{"formula": "TbAl2Si2", "sg": "P-3m1", "xc": "DFT-r2SCAN", "density of states at the Fermi level [per eV per atom]": 0.31}
{"formula": "hexagonal Y3Mg3PdCu2", "sg": "P-62m, No. 189", "xc": "DFT-r2SCAN", "density of states at the Fermi level [per eV per atom]": 0.97}
{"formula": "AgHf4S8", "sg": "R-3m", "xc": "DFT-r2SCAN", "density of states at the Fermi level [per eV per atom]": 0.36}
{"formula": "AuGaTe2", "sg": "Pna21", "xc": "r²SCAN+rVV10", "density of states at the Fermi level [per eV per atom]": 0.002}
{"formula": "tetragonal Sc5Co2In2Ga", "sg": "P4/mbm, No. 127", "xc": "DFT-r2SCAN", "density of states at the Fermi level [per eV per atom]": 0.57}
{"formula": "TaV2Sn", "sg": "P4/mmm", "xc": "DFT-r2SCAN", "density of states at the Fermi level [per eV per atom]": 0.51}
{"formula": "Zr6PdC4", "sg": "Cmcm", "xc": "DFT-r2SCAN", "density of states at the Fermi level [per eV per atom]": 0.32}
{"formula": "monoclinic La4SnSbSe2", "sg": "P2/m, No. 10", "xc": "r²SCAN+rVV10", "density of states at the Fermi level [per eV per atom]": 0.31}
{"formula": "cubic zirconium monogermanide", "sg": "Fm-3m, No. 225", "xc": "DFT-r2SCAN", "density of states at the Fermi level [per eV per atom]": 0.20}
{"formula": "rhombohedral NbMo2Fe9", "sg": "R-3m, No. 166", "xc": "DFT-r2SCAN", "density of states at the Fermi level [per eV per atom]": 0.81}
{"formula": "orthorhombic La6Zn5Sb", "sg": "Cmmm, No. 65", "xc": "DFT-r2SCAN", "density of states at the Fermi level [per eV per atom]": 0.84}
{"formula": "Ti2MnRh3", "sg": "Cmmm", "xc": "DFT-r2SCAN", "density of states at the Fermi level [per eV per atom]": 0.50}
{"formula": "tetragonal Ca3Ag2Sn", "sg": "P4/mmm, No. 123", "xc": "DFT-r2SCAN", "density of states at the Fermi level [per eV per atom]": 0.51}
{"formula": "tetragonal Hf4NiIr", "sg": "I422, No. 97", "xc": "DFT-r2SCAN", "density of states at the Fermi level [per eV per atom]": 1.24}
{"formula": "VCrMn2", "sg": "Fm-3m", "xc": "DFT-r2SCAN", "density of states at the Fermi level [per eV per atom]": 0.29}
{"formula": "orthorhombic Ba2PtZn", "sg": "Amm2, No. 38", "xc": "DFT-r2SCAN", "density of states at the Fermi level [per eV per atom]": 0.67}
{"formula": "tetragonal Cu5Au", "sg": "P4/mmm, No. 123", "xc": "DFT-r2SCAN", "density of states at the Fermi level [per eV per atom]": 0.28}
{"formula": "orthorhombic V3SiN", "sg": "Cmcm, No. 63", "xc": "DFT-r2SCAN", "density of states at the Fermi level [per eV per atom]": 0.54}
{"formula": "tetragonal ordered SrGa3.5Al0.5", "sg": "P-4m2, No. 115", "xc": "DFT-r2SCAN", "density of states at the Fermi level [per eV per atom]": 0.18}
{"formula": "tetragonal ordered RhIn0.2Al0.8", "sg": "P4/mmm, No. 123", "xc": "DFT-r2SCAN", "density of states at the Fermi level [per eV per atom]": 0.26}
{"formula": "tetragonal TaCoNi6", "sg": "P4/mmm, No. 123", "xc": "DFT-r2SCAN", "density of states at the Fermi level [per eV per atom]": 0.74}
{"formula": "rhombohedral HfNb2Be9", "sg": "R-3m, No. 166", "xc": "DFT-r2SCAN", "density of states at the Fermi level [per eV per atom]": 0.32}
{"formula": "tetragonal MgZr4Rh5", "sg": "P4/mmm, No. 123", "xc": "DFT-r2SCAN", "density of states at the Fermi level [per eV per atom]": 0.70}
{"formula": "orthorhombic Ba2Ag4Sn5", "sg": "Immm, No. 71", "xc": "DFT-r2SCAN", "density of states at the Fermi level [per eV per atom]": 0.42}
{"formula": "TiVW14", "sg": "Cmmm", "xc": "DFT-r2SCAN", "density of states at the Fermi level [per eV per atom]": 0.35}
{"formula": "hexagonal Hf3Ni2RhAl3", "sg": "P-62m, No. 189", "xc": "DFT-r2SCAN", "density of states at the Fermi level [per eV per atom]": 0.49}
{"formula": "monoclinic La4Ru2Ag3", "sg": "C2/c, No. 15", "xc": "DFT-r2SCAN", "density of states at the Fermi level [per eV per atom]": 0.78}
{"formula": "tetragonal K4Ag3Cl10", "sg": "I4/mmm, No. 139", "xc": "r²SCAN+rVV10", "density of states at the Fermi level [per eV per atom]": 0.25}
{"formula": "orthorhombic Sr3Cu2Al2", "sg": "Pbcm, No. 57", "xc": "DFT-r2SCAN", "density of states at the Fermi level [per eV per atom]": 0.56}
{"formula": "tetragonal Ni15Cu4Zn", "sg": "P4/mmm, No. 123", "xc": "DFT-r2SCAN", "density of states at the Fermi level [per eV per atom]": 0.80}
{"formula": "tetragonal Au2PdGa", "sg": "P4/mmm, No. 123", "xc": "DFT-r2SCAN", "density of states at the Fermi level [per eV per atom]": 0.52}
{"formula": "orthorhombic Mg2Au3Zn5", "sg": "Cmc21, No. 36", "xc": "DFT-r2SCAN", "density of states at the Fermi level [per eV per atom]": 0.23}